First-principles data

formula, case, theory, remark, result
Al-terminated θ-CuAl2(110) / 7 atomic planes of Ta-terminated rock-salt TaN(111) / Al-terminated θ-CuAl2(110) junction, "bottom-to-top order, 3:7:3 commensurate interface supercell (surface cells per layer), max. strain 2.1%, layer-to-layer twist of close-packed rows 17°, then 17°", r2SCAN, an idealized interface; a lower structure may exist, interlayer spacing (between the lower CuAl2 and the TaN) 2.27 Å; shortest Al-N distance (between the lower CuAl2 and the TaN) 3.50 Å; shortest Al-Ta distance (between the lower CuAl2 and the TaN) 2.78 Å; shortest Cu-N distance (between the lower CuAl2 and the TaN) 3.30 Å; shortest Cu-Ta distance (between the lower CuAl2 and the TaN) 2.55 Å
Ta-terminated rock-salt TaN(111) / L12 Al3Sc(111) junction, "stacking from bottom to top, 13:4 coincidence cell, strain ≤ 1.6%, close-packed rows rotated by 14° from one crystal to the next", r2SCAN, an idealized interface, interlayer spacing (between the lower TaN and the upper Al3Sc) 2.42 Å; shortest N-Al distance (between the lower TaN and the upper Al3Sc) 3.54 Å; shortest N-Sc distance (between the lower TaN and the upper Al3Sc) 3.77 Å; shortest Ta-Al distance (between the lower TaN and the upper Al3Sc) 2.68 Å; shortest Ta-Sc distance (between the lower TaN and the upper Al3Sc) 2.85 Å
C49 ZrSi2(001) / 4 atomic planes of hcp Ru(0001) / C49 ZrSi2(001) junction, "bottom-to-top order, 4:17:4 commensurate interface supercell (surface cells per layer), max. strain 2.5%, layer-to-layer twist of close-packed rows 10°, then 10°", r2SCAN, an idealized interface, interlayer spacing (between the lower ZrSi2 and the Ru) 2.06 Å; shortest Si-Ru distance (between the lower ZrSi2 and the Ru) 2.31 Å; shortest Zr-Ru distance (between the lower ZrSi2 and the Ru) 2.51 Å
C11b MoSi2(110) / 2 atomic planes of rock-salt TiN(001) / C11b MoSi2(110) junction, "bottom-to-top order, 6:12:6 commensurate interface supercell (surface cells per layer), max. strain 2.5%, layer-to-layer twist of close-packed rows 3°, then 3°", r2SCAN, an idealized interface, interlayer spacing (between the lower MoSi2 and the TiN) 2.60 Å; shortest Si-N distance (between the lower MoSi2 and the TiN) 2.73 Å; shortest Si-Ti distance (between the lower MoSi2 and the TiN) 2.57 Å; shortest Mo-N distance (between the lower MoSi2 and the TiN) 2.32 Å; shortest Mo-Ti distance (between the lower MoSi2 and the TiN) 2.87 Å
fcc Ir(111)/NaCl-type TiC(001) (4 atomic layers)/fcc Ir(111) stack, "bottom layer first, near-coincidence cell with 16, 11 and 16 surface unit cells, strain no more than 1.3%, twist angles between neighbouring crystals' close-packed directions θ_1 = 4°, θ_2 = 4°, leads mutually twinned", r2SCAN, an idealized interface; a lower structure may exist, interlayer spacing (between the lower Ir and the TiC) 1.99 Å; shortest Ir-C distance (between the lower Ir and the TiC) 1.98 Å; shortest Ir-Ti distance (between the lower Ir and the TiC) 2.48 Å
Al-terminated θ-CuAl2(110) / 4 atomic planes of bcc W(110) / Al-terminated θ-CuAl2(110) junction, "bottom-to-top order, 4:11:4 commensurate interface supercell (surface cells per layer), max. strain 3%, layer-to-layer twist of close-packed rows 14°, then 14°", r2SCAN, an idealized interface; a lower structure may exist, interlayer spacing (between the lower CuAl2 and the W) 2.15 Å; shortest Al-W distance (between the lower CuAl2 and the W) 2.61 Å; shortest Cu-W distance (between the lower CuAl2 and the W) 2.59 Å
bcc Mo(110) / Al2Mo-terminated R-3c Al5Mo(0001) junction, "bottom layer first, 15 lower to 5 upper surface cells, strain at most 2.7%, close-packed rows parallel", r2SCAN, an idealized interface, interlayer spacing (between the lower Mo and the upper Al5Mo) 2.27 Å; shortest Mo-Al distance (between the lower Mo and the upper Al5Mo) 2.61 Å; shortest Mo-Mo distance (between the lower Mo and the upper Al5Mo) 2.73 Å
bcc Ta(110) / L12 Al3Sc(111) junction, "stacking from bottom to top, 23:6 coincidence cell, strain ≤ 1.9%, close-packed rows rotated by 9° from one crystal to the next", r2SCAN, an idealized interface, interlayer spacing (between the lower Ta and the upper Al3Sc) 2.42 Å; shortest Ta-Al distance (between the lower Ta and the upper Al3Sc) 2.64 Å; shortest Ta-Sc distance (between the lower Ta and the upper Al3Sc) 2.75 Å
the N-terminated rock-salt TiN(111) / fcc Cu(111) junction, "listed from the bottom up, matched at 9:13 surface cells, strained by up to 0.8%, each crystal's close-packed rows turned from the last one's by 14°", r2SCAN, an idealized interface, interlayer spacing (between the lower TiN and the upper Cu) 1.76 Å; shortest N-Cu distance (between the lower TiN and the upper Cu) 1.92 Å; shortest Ti-Cu distance (between the lower TiN and the upper Cu) 2.80 Å
fcc Cu(111) / 3 atomic planes of N-terminated rock-salt TiN(111) / hcp Ru(0001) junction, "bottom-to-top order, 13:9:12 commensurate interface supercell (surface cells per layer), max. strain 2.5%, layer-to-layer twist of close-packed rows 14°, then 30°", r2SCAN, an idealized interface, interlayer spacing (between the TiN and the upper Ru) 1.57 Å; shortest N-Ru distance (between the TiN and the upper Ru) 1.95 Å; shortest Ti-Ru distance (between the TiN and the upper Ru) 2.91 Å
δ-Ni2Si(010) / 4 atomic planes of hcp Ru(0001) / δ-Ni2Si(010) junction, "bottom-to-top order, 2:11:2 commensurate interface supercell (surface cells per layer), max. strain 2.3%, layer-to-layer twist of close-packed rows 1°, then 1°", r2SCAN, an idealized interface, interlayer spacing (between the lower Ni2Si and the Ru) 2.12 Å; shortest Si-Ru distance (between the lower Ni2Si and the Ru) 2.40 Å; shortest Ni-Ru distance (between the lower Ni2Si and the Ru) 2.44 Å
fcc Cu(111) / 7 atomic planes of Ta-terminated rock-salt TaN(111) / 4 atomic planes of hcp Ru(0001) / fcc Cu(111) junction, "listed from the bottom up, matched at 13:9:12:13 surface cells, strained by up to 1.6%, each crystal's close-packed rows turned from the last one's by 14° then 30° then 16°, the two leads aligned", r2SCAN, an idealized interface; a lower structure may exist, interlayer spacing (between the Ru and the upper Cu) 2.28 Å; shortest Ru-Cu distance (between the Ru and the upper Cu) 2.46 Å